DFT results

formula & symmetry & method & plasma energy of the free electrons [eV] \\
\hline
NiSb2 & Pa-3 & r²SCAN, from the optical spectrum & 2.76 \\